Simulation summary

γ-titanium monoaluminide in P4/mmm
functional: r²SCAN (VASP)
remark: not checked against measurements
product ρλ of resistivity and mean free path (constant mean free path, along a): 8.55 ×10⁻¹⁶ Ω m²
product ρλ of resistivity and mean free path (constant mean free path, along c): 10.7 ×10⁻¹⁶ Ω m²
product ρλ of resistivity and mean free path (constant mean free path, averaged over directions): 9.16 ×10⁻¹⁶ Ω m²

aluminium (Al), at the r2SCAN equilibrium geometry
functional: HSE06
product ρλ of resistivity and mean free path (constant mean free path): 5.21 ×10⁻¹⁶ Ω m²

CsCl-type ScCu, at the r2SCAN equilibrium geometry
functional: PBEsol
product ρλ of resistivity and mean free path (constant mean free path): 9.68 ×10⁻¹⁶ Ω m²

nickel monotelluride (NiTe) in R-3m, at the r2SCAN equilibrium geometry
functional: r²SCAN with spin–orbit coupling
remark: without dispersion, so weakly bound layers or chains may lie too far apart
product ρλ of resistivity and mean free path (constant mean free path, along a): 10.2 ×10⁻¹⁶ Ω m²
product ρλ of resistivity and mean free path (constant mean free path, along c): 16.8 ×10⁻¹⁶ Ω m²
product ρλ of resistivity and mean free path (constant mean free path, from the conductivity's mean over directions): 11.7 ×10⁻¹⁶ Ω m²

LaPdP in P63/mmc, r2SCAN structure
functional: r2SCAN
product ρλ of resistivity and mean free path (constant mean free path, along a): 53.5 ×10⁻¹⁶ Ω m²
product ρλ of resistivity and mean free path (constant mean free path, along c): 157 ×10⁻¹⁶ Ω m²
product ρλ of resistivity and mean free path (constant mean free path, from the conductivity's mean over directions): 68.6 ×10⁻¹⁶ Ω m²

ZrP2 in Pnma, r2SCAN structure, axes b < a < c
functional: LAK
product ρλ of resistivity and mean free path (constant mean free path, along a): 38.3 ×10⁻¹⁶ Ω m²
product ρλ of resistivity and mean free path (constant mean free path, along b): 48.0 ×10⁻¹⁶ Ω m²
product ρλ of resistivity and mean free path (constant mean free path, along c): 96.8 ×10⁻¹⁶ Ω m²
product ρλ of resistivity and mean free path (constant mean free path, from the conductivity's mean over directions): 52.4 ×10⁻¹⁶ Ω m²

fluorite-type platinum dialuminide
functional: LAK
remark: not checked against measurements
product ρλ of resistivity and mean free path (constant mean free path): 8.18 ×10⁻¹⁶ Ω m²

SrIn in Fdd2, r2SCAN structure, axes c < a < b
functional: HSE06
remark: its Fermi surface is small, so slight doping could change this greatly
product ρλ of resistivity and mean free path (constant mean free path, along a): 117 ×10⁻¹⁶ Ω m²
product ρλ of resistivity and mean free path (constant mean free path, along b): 180 ×10⁻¹⁶ Ω m²
product ρλ of resistivity and mean free path (constant mean free path, along c): 253 ×10⁻¹⁶ Ω m²
product ρλ of resistivity and mean free path (constant mean free path, from the conductivity's mean over directions): 166 ×10⁻¹⁶ Ω m²

Ni3In2S2 in R-3m, at the r2SCAN equilibrium geometry
functional: HSE06
product ρλ of resistivity and mean free path (constant mean free path, along a): 18.3 ×10⁻¹⁶ Ω m²
product ρλ of resistivity and mean free path (constant mean free path, along c): 40.1 ×10⁻¹⁶ Ω m²
product ρλ of resistivity and mean free path (constant mean free path, from the conductivity's mean over directions): 22.4 ×10⁻¹⁶ Ω m²

copper (Cu)
functional: HSE06
remark: not checked against measurements
product ρλ of resistivity and mean free path (constant mean free path): 6.58 ×10⁻¹⁶ Ω m²

CsCl-type LuIr, at the r2SCAN equilibrium geometry
functional: r²SCAN with spin–orbit coupling
product ρλ of resistivity and mean free path (constant mean free path): 28.8 ×10⁻¹⁶ Ω m²

CaNiGe in P4/nmm, at the r2SCAN equilibrium geometry
functional: r2SCAN
product ρλ of resistivity and mean free path (constant mean free path, along a): 9.34 ×10⁻¹⁶ Ω m²
product ρλ of resistivity and mean free path (constant mean free path, along c): 29.7 ×10⁻¹⁶ Ω m²
product ρλ of resistivity and mean free path (constant mean free path, from the conductivity's mean over directions): 12.1 ×10⁻¹⁶ Ω m²